Computed values

Q: What does DFT (r2SCAN) give for monoclinic Os₂Mn₃Nb (No. 12)?
A: The calculated density is 12.08 g/cm3, the formation energy with respect to competing phases is 149 meV/atom, the cohesive energy is 5.41 eV/atom and the density of states at the Fermi energy is 0.67 per eV per atom.

Q: What does DFT (r2SCAN) give for a hexagonal CoGd(21-30) slab (No. 194)?
A: The WF is 3.19 eV.

Task: estimate the r2SCAN+rVV10 result for triclinic WSnO₅ (No. 1).
Answer: average volume per atom 11.9 A^3/atom

Q: What does r2SCAN+U give for orthorhombic KMn₃Fe₂O₁₁H₃ (No. 36)?
A: The net magnetization is 0.00 μB per atom.